Computed values

At the optB88-vdW on rev-vdW-DF2 geometries level, an ordered monolayer of the phosphonic acid C11H25O4P (R-PO(OH)2 → RPO3H* + H*, R = 11-hydroxyundecyl, H* on a surface anion) on pristine (110) surface of rutile TiO$_{2}$ (2.61 molecules per nm², 1 per cell) (remark: this kind of calculation missed its lab check; sensitive to the slab's thickness; such changes were mostly too negative) shows a ΔΦ (vacuum level shift, no band bending) of -0.42 eV.